Computed values

Q: What does r²SCAN give for C at the Σ9 (221)[1-10] symmetric tilt grain boundary in fcc Rh (interstitial, 2.31 solute atoms per nm²)?
A: The shortest C-Rh contact is 1.98 angstrom, the Bader-analysis charge state of the carbon solute (negative = electrons gained) is -0.50 e and the dilation normal to the GB plane relative to the clean GB is 0.10 angstrom.